DFT results

Formula & Case & Functional & Shortest O–N bond length, q = +1 [Å] & Shortest O–N bond length, q = 0 [Å] & Shortest O–Si bond length, q = -2 [Å] \\
\hline
alpha-Si₃N₄ & interstitial oxygen atom (Oᵢ) & DD-RSH-CAM & 1.34 & 1.44 & 1.69 \\